When Pt-substitutional Ti in freestanding ML 1T-PtSe$_2$ is calculated with DFT-HSE06, the favoured charge state q for E$_F$ in the middle of the gap is 0.00 e, the largest stable q (signed) is 0.00 e and the minimum stable charge state is -1 e.

When the surface step Ru(CH$_2$C(CH)CH$_2$)(CO)$_3$* → Ru(CO)$_3$* + CH$_2$C(CH)CH$_2$* on the Ru(10$\bar{1}$5) surface is calculated with rev-vdW-DF2 (remark: this method missed its lab check; the barrier may be too low, as DFT didn't follow the whole path), the activation energy (E$_a$) relative to the adsorbed reactant state is 0.42 eV.

We ran r2SCAN+rVV10 on co-substituted orthorhombic HfO$_2$ (space group Pbcn, No. 60) with cation-site occupancies of 3.12% Al and 3.12% Gd and 1.56% of the O sublattice unoccupied to balance the charge (zero stress, one Hf$_{30}$AlGdO$_{63}$ special quasirandom structure (SQS)) and found that its average Bader charge per Al atom is 2.58 e, its average Bader charge per Hf atom is 2.73 e, its average Bader charge per Gd atom is 2.22 e and its average Bader charge per O atom is -1.38 e.

We ran ωB97M-V/SMD//B3LYP-D4 with 12 explicit outer waters plus a DLPNO-CCSD(T) correction found without them on the reaction [Co(H$_2$O)$_6$]³⁺ + C$_2$H$_7$NO ⇌ [Co(C$_2$H$_7$NO)(H$_2$O)$_4$]³⁺ + 2 H$_2$O in aqueous solution (ligand, in any protonation state: ethanolamine) (remark: the same calculation in ωB97M-V/SMD missed its lab check; the method's mean absolute error on like measurements is 2.3 log units) and found that its log stability constant (log₁₀ K) at 25 °C is 14.1.

We ran LAK on r2SCAN geometries on an O atom (bonded to 1 In, 2 Ga and 1 Zn at 1.97 to 2.07 Å) in amorphous mixed oxide of indium, gallium and zinc in the atomic proportions 1:4:1 (undefected host, quenched structure no. 1) (remark: such values missed their lab check; a learned potential made the glass) and found that its ¹⁷O quadrupole coupling constant (C_Q) is 2.57 MHz.

We ran HISS on a threefold-coordinated Ga atom with one dangling bond and three N neighbours, near the interface between SiO$_2$ and GaN(1$\bar{1}$00) (0.7 Å into the GaN from interface 1, total charge 0, reaction: Ga• + H2 → Ga-H + H) (remark: one path at one site in one model; the end was held apart, and is no minimum; a doubtful saddle; no saddle lies above both ends; not checked against measurements) and found that its barrier height for the reverse reaction is 0.00 eV.

When a C atom (in C2H5O; bonded to 2 H, O and C) of reacted MeCHO (turned into C2H5O (with H from the slab, on Si)) on Si$_{0.5}$Ge$_{0.5}$(100)-2×1 with 1 ML of H (one on every dimer atom) (adsorbed at an areal density of 0.82/nm²) is calculated with r2SCAN ΔSCF on r2SCAN+rVV10 geometries (remark: one random arrangement of the alloy; other products may be lower), the BE(C 1s) relative to E$_{vac}$ of the surface prior to adsorption (single-line experimental calibration) is 290.87 eV.

We ran optB88-vdW on rev-vdW-DF2 geometries on an ordered monolayer of the alkyne C20H38 (R-C≡CH → RCC* + ½ H2, R = octadecyl) on bare (100)-oriented copper surface (remark: this kind of calculation missed its lab check) and found that its molecular areal density of lowest energy per molecule (candidates 3.94, 4.51 and 5.26) is 3.94 molecules/nm².

When an O vacancy with added N near the interface of amorphous HfO2 on amorphous InGaZn4O7 (0.2 Å into the amorphous HfO2 from interface 1) is calculated with DFT-HSE06 (remark: one site in one model; the defect moves or rebonds away from this site; a lower structure may be missing; not checked against measurements), the N binding energy with E$_F$ at the conduction band edge of a-InGaZn$_4$O$_7$ (free-atom reference, positive = bound) is 1.84 eV.

When gaseous Si(nPr)F2 (name: difluoro(propyl)silicon) is calculated with r2SCAN-D4//ωB97X-D3(BJ) (remark: this method's mean absolute error is over its lab check's limit), the adiabatic electron affinity (AEA) is 1.44 eV.

We ran HSE06-D3(BJ)//r2SCAN+rVV10 with a ωB97M-V cluster correction on the etch step (*O)3Si(OH) + H3PO4(g) → (*O)2Si(OH)(OPO(OH)2) + *OH (H3PO4 breaking the Si-O back bond) on amorphous SiO2 with 4.1 OH per nm² (at the Si that starts bonded to O at 1.59, O at 1.62, O at 1.64 and O at 1.65 Å, whose 1.65 Å bond breaks, 1.45 nm² cell) (remark: r2SCAN+rVV10 missed its lab check on barriers; a higher saddle may lie on the way; one patch of a glass that a learned potential made; one site of one small amorphous model; the surface is metastable, as it has a lower form) and found that its energy barrier from the adsorbed reactants to the transition state is 1.12 eV, its barrier height relative to the separated reactants is -0.33 eV and its energy barrier for the reverse reaction is 1.00 eV.

We ran DFT-r2SCAN on Fe on In's site in InAl7N8 [Cm] (an ordered alloy) (remark: this charge state isn't settled) and found that its Bader charge on Fe for defect charge state q = +2 is 1.56 e.